{"compound": "Cu1 Fe1 Ir6", "space_group": "#123", "method": "PBEsol", "remark": "doubtful", "magnetocrystalline anisotropy energy (positive for an easy axis) [meV/atom]": 0.044, "magnetocrystalline anisotropy energy per unit volume (positive values favor an easy axis) [MJ/m³]": 0.528}